Simulation summary

At the DFT-PBEsol level, ordered Ta0.75Nb0.25Cr2 in P-4m2 shows a mean density of states in a window of roughly ±0.4 eV centred on E_F of 1.072 states/eV per atom, a G_VRH of 80.95 GPa, a Young's modulus E in the Hill approximation of 219.8 GPa, a Γ-point frequency of the computational cell's topmost phonon branch of 420.3 cm^-1, an excess enthalpy over a mechanical mixture of Fd-3m TaCr2 and Fd-3m NbCr2 of -0.239 meV/atom and a Poisson's ratio (Hill) of 0.358.
At the r²SCAN+D3(BJ) level, HfSe3 in P2_1/m (-0.5% (001) biaxial strain) shows a lowest zone-centre optic mode frequency (negative when imaginary) of 49.12 cm^-1.